Calculated properties

Within HSE06 hybrid DFT, K2O2 [Immm] is found to have a calculated band gap of 3.9 eV.